Calculated properties

- (10-10) YCu3Ga2 surface [#194], 7.1-Å-thick slab: DFT (r2SCAN) near-Fermi-level density of states (DOS, window half-width ≈ 0.2 eV) 0.411 states/eV per atom
- MgTe [#166]: HSE06+D3 lattice parameter a 4.614 Å, lattice parameter c 21.43 Å, ρ 3.830 g/cc, mean nearest-neighbour distance 2.777 Å, mean interlayer distance 7.142 Å; vs measured: MgTe (wurtzite, P63mc): density 3.86 g/cm³ (calculated (X-ray) density)
- Na2HgGeS4 [#42]: B3LYP calculated band gap Eg 2.57 eV
- Sc6RuTe2 [P-62m]: r2SCAN+rVV10 (remark: doubtful: it includes the strain energy of another functional's geometry) E_f -0.82 eV/atom
- (001) ScFe4P2 surface [#136], 8.8-Å-thick slab: HISS (remark: doubtful: it includes the strain energy of another functional's geometry) surface energy γ 1.32 J m⁻²
- (101) SrRuPF surface [#129], 14.5-Å-thick slab: r2SCAN+SOC near-Fermi-level density of states (DOS, window half-width ≈ 0.2 eV) 0.243 states/eV per atom
- Zn2Si3O8 [C2/m], N substituting for O (site 1 of 4), 1 in 24: HISS calculated electronic gap between occupied and empty levels 4.107 eV, total spin moment per cell 1 Bohr magnetons, maximum local spin moment 0.709 Bohr magnetons
- Ti6CSb [#148], bismuth on the antimony site, 1/4 substitution: r2SCAN+SOC (remark: doubtful: it includes the strain energy of another functional's geometry) ΔE_sub 1.14 eV
- (100) Hg2ZnTe3 surface [#119], 9.0-Å-thick slab: r2SCAN+D3(BJ) conduction band minimum below the vacuum level 3.98 eV
- quartz (SiO2) [#154]: DFT-PBEsol calculated widest gap in the density of states around EF 5.719 eV, calculated electronic gap between occupied and empty levels 5.719 eV; vs measured: band gap 9.0 eV (quartz, approximate)
- MnFe3Co [Imm2]: PBEsol+DMFT largest lasting magnetic moment of any d shell in the paramagnetic regime 0.816 Bohr magnetons, largest instantaneous d-shell magnetic moment 2.203 Bohr magnetons, mass enhancement m*/m 1.960
- MgPt2In [#123], mercury on the indium site, 1/8 substitution: r2SCAN+SOC near-Fermi-level density of states (DOS, window half-width ≈ 0.4 eV) 0.253 states/eV per atom
- Y2Ge2Bi [#127]: hybrid DFT (HSE06) near-Fermi-level density of states (DOS, window half-width ≈ 0.4 eV) 0.428 states/eV per atom
- Sc3SeS2 [#71]: WC near-Fermi-level density of states (DOS, window half-width ≈ 0.4 eV) 0.570 states/eV per atom
- (110) Fe4Al3Si surface [#123], 9.9-Å-thick slab: DFT (LDA) electron work function 4.76 eV
- (110) CsCl-type NpAs surface [#221], 9.7-Å-thick slab: PBEsol+SOC net magnetization 1.81 Bohr magnetons per atom
- Sr2InSn [Fm-3m]: DFT-PBEsol near-Fermi-level density of states (DOS, window half-width ≈ 0.4 eV) 0.586 states/eV per atom
- RuNiCuAl3 [P3m1]: rSCAN near-Fermi-level density of states (DOS, window half-width ≈ 0.4 eV) 0.433 states/eV per atom
- CaMgP [#139], lead on the magnesium site, 1/10 substitution: DFT (r2SCAN) ΔE_sub 1.42 eV
- (11-20) PbSnSe2 surface [#166], 10.6-Å-thick slab: DFT (LDA) electron work function 4.42 eV
- BaFeRhP2 [#119]: SevenNet-0 (machine-learned potential) elastic constant C44 18.86 GPa, Poisson's ratio (Voigt–Reuss–Hill average) 0.335, longitudinal wave velocity of the polycrystalline aggregate 3.997 km/s, vt (polycrystal) 1.992 km/s, Debye temperature ΘD from the average sound velocity 247.5 K
- TiVC2 [#194]: SevenNet-l3i5 (machine-learned potential) E_f -0.66 eV/atom
- Rb2KPdF6 [I4/m], neutral K-on-Rb antisite, 30-atom cell, from the pure elements: DFT-PBEsol defect formation enthalpy ΔHf 0.08 eV
- (010) Mg4La2PtCu surface [#38], 8.7-Å-thick slab: hybrid DFT (HSE06) (remark: doubtful: it includes the strain energy of another functional's geometry) surface energy γ 0.98 J m⁻²
- Cr3N2, thin (0001)-oriented layer, roughly 7 angstroms thick: BLYP electron work function 5.34 eV
- BaCu2S2 [#62]: r2SCAN+D4 (remark: doubtful: it includes the strain energy of another functional's geometry) E_f -1.16 eV/atom
- (001) ZnMoO4 surface [#13], 4.9-Å-thick slab: HSEsol conduction band minimum below the vacuum level 4.12 eV
- (11-20) Ru5Ni3 surface [#156], 6.6-Å-thick slab: hybrid DFT (HSE06) calculated band gap Eg 0.00 eV
- La2BiSbTe2 [#115], lead on the bismuth site, 1/4 substitution: DFT-PBEsol ΔE_sub 0.53 eV
- SrLaCuSe3 [P-1], neutral Cu-on-Se antisite (3-fold site), 36-atom cell, from the pure elements: DFT (r2SCAN) defect formation enthalpy ΔHf 4.13 eV
- (10-10) Hf2NiAsP surface [#194], 13.0-Å-thick slab: HISS near-Fermi-level density of states (DOS, window half-width ≈ 0.2 eV) 0.229 states/eV per atom
- (110) CoCu3Al4 surface [#123], 4.1-Å-thick slab: DFT (r2SCAN) (remark: doubtful) spin polarization near EF -23.82 %